{"compound": "a-InGaZnO4 (low density, 5.53 g/cc)", "system": "Zn atom (with a share of the trapped electrons; neighbours O at 1.98, 2.20 and 2.23 Å; nearest metal Ga at 2.42 Å; 1.77 Å from the defect) at an O vacancy (charge 0; the missing O was bonded to 1 Ga and 2 Zn; nearest metals Ga at 1.4 Å, Zn at 1.8 Å, Ga at 2.9 Å, Zn at 3.1 Å and Ga at 3.8 Å)", "method": "r2SCAN ΔSCF", "remark": "not checked against measurements; a learned potential made the glass", "core-electron binding energy shift ΔCEBE of Zn 2p from the Zn mean in the defect-free film [eV]": 0.13}